BHN(C(CH3)(NCH3))(CH3)* → Me-amd* + BH* on the Ni(111) surface, Me-amd: N,N'-dimethylacetamidinate | r2SCAN+rVV10//rev-vdW-DF2 (remark: not checked against measurements) | energy change of the surface reaction, each species adsorbed on its own: 0.42 eV
NiAl(110) with 9.7 fluorine atoms per square nanometre on the terrace, etch step *AlF2 + *F → AlF3(g) (the Al is an adatom, and takes F from the terrace), in-plane supercell area: 0.92 nm2 | RPBE//r2SCAN+rVV10 (remark: not checked against measurements; other bonds change too) | E_rxn to the isolated products: -0.41 eV | ΔE_rxn before desorption of the products: -1.41 eV | product desorption energy: 0.99 eV | desorption energy of the gas-phase product from its most stable adsorbed configuration found: 0.67 eV
bare (10-10) facet of AlN, etch step *NH2 + *NH → *N + NH3(g) (NH3 forming from NH2 and a neighbouring NH; once the site has reacted with 3 HF), in-plane supercell area: 0.93 nm2 | HSE06-D3(BJ)//r2SCAN+rVV10 (remark: not checked against measurements; other bonds change too; the initial surface may have a lower form) | ΔE_r to the separated products at the best site found: 2.83 eV
the reaction Pt(CH3)(Cp)* → Pt(Cp)* + CH3* on Si-terminated PtSi(011) (axes b < a < c) | rev-vdW-DF2 (remark: this method puts whole depositions too far uphill; the surface itself rearranges) | energy change of the surface reaction, each species adsorbed on its own: -1.23 eV
the reaction C2H4* → CH2CH* + H* on Cu(111) | r2SCAN+rVV10//rev-vdW-DF2 (remark: not checked against measurements) | energy change of the surface reaction, each species adsorbed on its own: 0.49 eV
MoO2(CH3)Br* fragmentation step giving MoO2Br* + CH3* on an Mo(110) slab | optB88-vdW//rev-vdW-DF2 (remark: this method puts whole depositions too far uphill) | energy change of the surface reaction, each species adsorbed on its own: -0.29 eV
bare Ru(0001), reaction nPrCOOH → C4H7O2* + H* (by C-H scission; nPrCOOH = butanoic acid), 1.01 nm² cell | rev-vdW-DF2//r2SCAN+rVV10 (remark: not checked against measurements) | ΔE_r for forming the adsorbed products from the non-interacting reactants, with the surface annealed: -1.42 eV
the reaction Al(CH3)3F* → Al(CH3)2F* + CH3* on Al-terminated RuAl(100) | r2SCAN+rVV10//rev-vdW-DF2 (remark: this method puts whole depositions too far uphill) | energy change of the surface reaction, each species adsorbed on its own: -0.04 eV
hydrogen loss from adsorbed PH2 (PH2* → PH* + H*) on the Ni/Si-terminated NiSi(010) slab with bulk axes b < a < c | RPBE//rev-vdW-DF2 (remark: not checked against measurements) | energy change of the surface reaction, each species adsorbed on its own: -0.55 eV
clean strained Ge(001)-(2×1), ε_∥ = +1.5%, reaction BH3(g) → BH2* + H* (dissociative adsorption) at the two atoms of one dimer (bare Ge and bare Ge), 2.64 nm² simulation cell | HSE06-D3(BJ)//r2SCAN+rVV10 (remark: not checked against measurements; other bonds change too) | reaction energy ΔE, separated reactants → product: -1.51 eV
I atom transfer from adsorbed TiI2 to the Al-terminated Al3Ti(110) surface, leaving TiI* | optB88-vdW//rev-vdW-DF2 (remark: this method puts whole depositions too far uphill) | energy change of the surface reaction, each species adsorbed on its own: 0.55 eV
surface reaction cyclo[CH(O)CH2CHCHCHCH](ads) → cyclo[CH(O)CHCHCHCHCH](ads) + H(ads) on Rh(111) | optB88-vdW//rev-vdW-DF2 (remark: not checked against measurements) | energy change of the surface reaction, each species adsorbed on its own: -0.43 eV
clean strained Si(001)-(2×1), ε_∥ = −1.5%, reaction Sn (adatom) + Si (top layer) → Sn (top layer) + Si (adatom) (an adatom's exchange into the top layer), 2.29 nm² simulation cell | rev-vdW-DF2//r2SCAN+rVV10 (remark: not checked against measurements; a bare dimer is flat rather than buckled in some state) | energy of reaction: 0.25 eV
(111)-oriented platinum with a clean surface, etch step Cl2(g) → Cl (on 1 Pt) + Cl (on 3 Pt) (Cl2 breaking its Cl-Cl bond), in-plane supercell area: 1.07 nm2 | rev-vdW-DF2//r2SCAN+rVV10 (remark: not checked against measurements; its electronic state is in doubt) | ΔE_rxn (separated reactants → product): -2.54 eV
reaction (Cp)* → CHCHCHCHCH* on N/Ti-terminated TiN(100) | r2SCAN+rVV10//rev-vdW-DF2 (remark: not checked against measurements) | energy change of the surface reaction, each species adsorbed on its own: 2.11 eV
WOCl3* dissociation to WOCl2* + Cl* at the (110) surface of tungsten | r2SCAN+rVV10//rev-vdW-DF2 (remark: this method puts whole depositions too far uphill) | energy change of the surface reaction, each species adsorbed on its own: -0.51 eV
Si52N56H16 model of Si-rich a-SiN:H with 13% hydrogen content, reaction Si-N + HF → Si-F + H-N of one molecule with one Si-N bond, cleavage of one typical 1.75 Å bond between the attacked Si (bonded to 1 H, 3 N) and N (bonded to 3 Si, at 108° and 125° to the cleaved bond) | r2SCAN+rVV10 (remark: this method missed its lab check on reaction energies; the glass is a bond-switching model; the attacked bond doesn't fully break) | reaction energy relative to the gas-phase molecule and the pristine glass (negative = exothermic): 0.25 eV
reaction Ir(CH2CHCCH2)(Cp)* → Ir(Cp)* + CH2CHCCH2* on Ir(111) | r2SCAN+rVV10//rev-vdW-DF2 (remark: this method puts whole depositions too far uphill) | energy change of the surface reaction, each species adsorbed on its own: -0.36 eV
reaction Sc(C2H5)Cp2* → ScCp2* + C2H5* on Al/Sc-terminated Al3Sc(111) | r2SCAN+rVV10//rev-vdW-DF2 (remark: this method puts whole depositions too far uphill) | energy change of the surface reaction, each species adsorbed on its own: -0.54 eV
reaction Mo(N(CH3)2)3* → Mo(N(CH3)2)2* + N(CH3)2* on Si-terminated hexagonal MoSi2(10-11) | optB88-vdW//rev-vdW-DF2 (remark: this method puts whole depositions too far uphill) | energy change of the surface reaction, each species adsorbed on its own: -1.09 eV
otherwise H-covered 4H-SiC(000-1) with bilayer steps, reaction SiH3Cl(g) → SiH3* + Cl* (dissociative adsorption) at two neighbouring atoms of a step's edge (bare Si and bare Si), 2.62 nm² cell | r2SCAN+rVV10 (remark: not checked against measurements; a structure isn't fully relaxed; its electronic state is in doubt) | reaction energy ΔE, separated reactants → product: -3.11 eV
amorphous HfO2 with 6.7×10¹⁴ OH/cm², reaction [C6H6N]* + HfCl4 → Cl* + [C6H6N]HfCl3 at a full inhibitor layer of aniline (bound by aniline + OH* → C6H6N* + H2O; 4.2 per nm²), 1.19 nm² periodic slab model | rev-vdW-DF2//r2SCAN+rVV10 (remark: not checked against measurements; one patch of a glass that a learned potential made) | reaction energy from the separated reactants to the adsorbed products: -0.73 eV | reaction energy from the separated reactants to the separated products: 0.02 eV
H/Si0.5Ge0.5(100)-(2×1) (two H per dimer, one on each atom), reaction Ge-H* + GeH4 → Ge-GeH3* + H2, 1.22 nm² periodic slab model | ωB97M-V//r2SCAN+rVV10 with a CCSD(T) cluster correction (remark: not checked against measurements; one random arrangement of the alloy) | reaction energy from the separated reactants to the adsorbed products: -0.43 eV | reaction energy from the separated reactants to the separated products: -0.41 eV | desorption energy of the gaseous by-product: 0.02 eV
elementary step Mo(PF3)6* + * → Mo(PF3)5* + PF3* on Si-terminated Mo3Si(110) | RPBE//rev-vdW-DF2 (remark: this method puts whole depositions too far uphill; a ligand is bound by another atom than usual) | energy change of the surface reaction, each species adsorbed on its own: 0.46 eV
bare rutile TiO2(110), etch step HBr(g) → Br (on 1 Ti) + H (on 1 O) (HBr splitting its H-Br bond, starting over Ti and O), 1.15 nm² cell | ωB97M-V//r2SCAN+rVV10 (remark: not checked against measurements; sensitive to the slab's thickness) | ΔE_rxn (separated reactants → product): -1.60 eV
reaction Co(CH3C(O)CHC(CH2)O)(acac)2* → Co(acac)2* + CH3C(O)CHC(CH2)O* on Al/Co-terminated CoAl(110), acac: acetylacetonate | RPBE//rev-vdW-DF2 (remark: this method puts whole depositions too far uphill; close to its periodic image, so may depend on the cell's size) | energy change of the surface reaction, each species adsorbed on its own: -1.05 eV
bond-breaking step that turns adsorbed CH3NCH into adsorbed CH3NC plus hydrogen adatom on Al/Ir-terminated IrAl(110) | r2SCAN+rVV10//rev-vdW-DF2 (remark: not checked against measurements) | energy change of the surface reaction, each species adsorbed on its own: -0.29 eV
Si(111) whose top-layer Si atoms each carry one F, etch step (*Si)3SiF + ClF(g) → (*Si)2SiF2 + *SiCl (ClF breaking the Si-Si back bond), in-plane supercell area: 1.15 nm2 | ωB97M-V//r2SCAN+rVV10 (remark: not checked against measurements; a ligand bridges two atoms, which the equation doesn't show; other bonds change too) | ΔE_rxn (separated reactants → product): -2.50 eV
the reaction NHN* → NH* + N* on Mo/N-terminated β-Mo2N(001) | r2SCAN+rVV10//rev-vdW-DF2 (remark: not checked against measurements) | energy change of the surface reaction, each species adsorbed on its own: -1.29 eV
surface reaction Si2H6* + F* → SiH3SiH2* + HF* on the Ru/Si-terminated (110) surface of CsCl-type RuSi | optB88-vdW//rev-vdW-DF2 (remark: not checked against measurements; an adsorbate has partly split; a bond is so stretched that an adsorbate may be little more than its pieces) | energy change of the surface reaction, each species adsorbed on its own: 1.09 eV
reaction Al(CH3CH(CH2)CH3)3Cl* + Ti(N(CH3)2)2Cl* → Ti(CH3CH(CH2)CH3)(N(CH3)2)2Cl* + Al(CH3CH(CH2)CH3)2Cl* on Al-terminated γ-TiAl(110) | optB88-vdW//rev-vdW-DF2 (remark: this method puts whole depositions too far uphill) | energy change of the surface reaction, each species adsorbed on its own: 0.16 eV
elementary step Al(CH3)3* + * → Al(CH3)2* + CH3* on Al-terminated Al3Ta(110) | r2SCAN+rVV10//rev-vdW-DF2 (remark: this method puts whole depositions too far uphill) | energy change of the surface reaction, each species adsorbed on its own: 0.34 eV